{"formula": "In3GaAl3N7", "sg": "Cm", "case": "C substituting for N (site 7 of 7), 1 in 21", "xc": "DD-RSH-CAM", "calculated widest band gap in the vicinity of the Fermi level [eV]": 1.759, "calculated energy gap between occupied and unoccupied states [eV]": 1.759, "net μ_spin per cell [μ_B]": 1, "max. atomic spin moment ms [μ_B]": 0.416}
{"formula": "intermetallic Y4Sc3 (1 1 0) surface", "sg": "I4/mmm", "case": "12.1 Å slab", "xc": "PET-OMAD-S (machine-learned potential)", "surface energy γ [J/m²]": 0.9}